First-principles data

formula & space group & case & theory & average DOS within approximately ±0.4 eV of the Fermi level [states/eV per atom] \\
\hline
HfZr$_{2}$TaSe$_{8}$ & C2/m & neutral V$_{Se}$ defect (site 2 of 4), 24-atom host supercell & BEEF-vdW & 0.504 \\